DFT results

Q: What does r2SCAN+rVV10 give for PtTcCl6 (P-1)?
A: The ρ is 4.45 g/cm3 and the cohesive energy E_c is 3.39 eV per atom.

Task: estimate the DFT-r2SCAN result for ScCoSi (Pnma).
Answer: ρ 5.07 g/cm3, ΔE vs. competing phases -57 meV atom⁻¹, cohesive energy E_c 5.26 eV per atom and D(E_F) 0.42 per eV per atom

Task: estimate the r2SCAN+rVV10 result for CsNaTe2 (I4/mcm).
Answer: ρ 4.14 g/cm3, ΔE vs. competing phases 140 meV atom⁻¹ and cohesive energy E_c 2.58 eV per atom

Task: estimate the DFT-r2SCAN result for LiRaIr (P63/mmc).
Answer: ρ 9.54 g/cm3, ΔE vs. competing phases 319 meV atom⁻¹, cohesive energy E_c 3.31 eV per atom and D(E_F) 0.12 per eV per atom

Q: What does DFT-r2SCAN give for RhSi3Sr2 (Fmmm, #69)?
A: The ρ is 4.35 g/cm3, the cohesive energy E_c is 4.48 eV per atom and the D(E_F) is 0.51 per eV per atom.

Task: estimate the DFT-r2SCAN result for ZrNb3O6 (R-3).
Answer: ρ 5.50 g/cm3 and cohesive energy E_c 7.08 eV per atom

Task: estimate the DFT-PBE result for B5Ce2Ti (Pmma, #51).
Answer: ρ 6.53 g/cm3, ΔE vs. competing phases 62 meV atom⁻¹, cohesive energy E_c 6.29 eV per atom and D(E_F) 0.55 per eV per atom

Q: What does r2SCAN+U give for B2Fe5O10 (P1, #1)?
A: The ρ is 3.64 g/cm3.

Task: estimate the r2SCAN+rVV10 result for CuRbS2Zn (I-4m2, #119).
Answer: ρ 4.51 g/cm3, ΔE vs. competing phases 11 meV atom⁻¹ and cohesive energy E_c 3.48 eV per atom
As measured, CuRbS2Zn (tetragonal, I4/mmm) has a density of 4.34 g/cm³ (X-ray density).

Q: What does DFT-r2SCAN give for Ca2Hf3O13Ta2 (P1, #1)?
A: The ρ is 8.38 g/cm3, the ΔE vs. competing phases is 90 meV atom⁻¹ and the cohesive energy E_c is 7.26 eV per atom.

Task: estimate the DFT-r2SCAN result for CsCuSe3Th (Cmcm, #63).
Answer: ρ 5.93 g/cm3, ΔE vs. competing phases -93 meV atom⁻¹ and cohesive energy E_c 4.59 eV per atom

Q: What does DFT-r2SCAN give for spodumene (AlLiO6Si2) (NM calculation)?
A: The ρ is 3.17 g/cm3 and the cohesive energy E_c is 6.18 eV per atom.
Experiment gives AlLiO6Si2 (spodumene, C2/c) a density of 3.18 g/cm³ (specific gravity).

Q: What does r2SCAN+rVV10 give for Cs2GeS4 (C2/m)?
A: The ρ is 3.49 g/cm3, the ΔE vs. competing phases is -9 meV atom⁻¹ and the cohesive energy E_c is 3.57 eV per atom.
When Cs2GeS4 (monoclinic) is measured, the density is 3.45 g/cm³ (calculated from lattice parameters, X-ray).

Task: estimate the DFT-r2SCAN result for K3NiO6 (P-1, #2).
Answer: ρ 2.60 g/cm3, ΔE vs. competing phases 32 meV atom⁻¹ and cohesive energy E_c 3.50 eV per atom

Task: estimate the r2SCAN+rVV10 result for CsI3NaRb3 (Pm-3m, #221).
Answer: ρ 3.00 g/cm3 and cohesive energy E_c 2.29 eV per atom

Q: What does DFT-r2SCAN give for CrO6RuSr2 (R-3, #148)?
A: The ρ is 6.02 g/cm3, the ΔE vs. competing phases is -58 meV atom⁻¹ and the cohesive energy E_c is 5.47 eV per atom.

Q: What does DFT-r2SCAN give for LaPd3B2 (P6/mmm)?
A: The ρ is 9.16 g/cm3, the ΔE vs. competing phases is 303 meV atom⁻¹, the cohesive energy E_c is 5.14 eV per atom and the D(E_F) is 0.71 per eV per atom.

Q: What does r2SCAN+rVV10 give for rutile CoF2?
A: The ρ is 4.70 g/cm3, the ΔE vs. competing phases is -321 meV atom⁻¹ and the cohesive energy E_c is 4.51 eV per atom.
When it is measured, the density is 4.46 g/cm³ (tetragonal) and the cohesive energy is 4.37 eV per atom (heats of formation).

Task: estimate the DFT-r2SCAN result for CaF4Pb (I41/amd, #141).
Answer: ρ 5.84 g/cm3, ΔE vs. competing phases 19 meV atom⁻¹ and cohesive energy E_c 4.78 eV per atom

Q: What does r2SCAN+rVV10 give for AgBiCs2 (Cmme, #67)?
A: The ρ is 5.51 g/cm3, the ΔE vs. competing phases is 50 meV atom⁻¹ and the cohesive energy E_c is 2.19 eV per atom.

Task: estimate the DFT-PBE result for Ti2Nb3 (I4/mmm).
Answer: ρ 7.01 g/cm3, ΔE vs. competing phases 41 meV atom⁻¹, cohesive energy E_c 6.26 eV per atom and D(E_F) 1.81 per eV per atom

Q: What does DFT-r2SCAN give for IrSiTh (P63/mmc, #194)?
A: The ρ is 12.02 g/cm3, the cohesive energy E_c is 6.99 eV per atom and the D(E_F) is 0.886 per eV per atom.

Q: What does r2SCAN+U give for O7P2V (P1, #1)?
A: The ρ is 3.49 g/cm3 and the ΔE vs. competing phases is 196 meV atom⁻¹.

Q: What does DFT-r2SCAN give for Cl3EuLi (Pnma, #62)?
A: The ρ is 3.95 g/cm3, the ΔE vs. competing phases is 1 meV atom⁻¹ and the cohesive energy E_c is 4.01 eV per atom.